Simulation summary

1. Sn4SSeTe2 [C2/m]: LDA average of the 6 shortest interatomic distances from the Sn site 3.002 Å
2. monoclinic MoSnCl₄ [P2/m]: rev-vdW-DF2 average of the 6 shortest interatomic distances from the Sn site 3.086 Å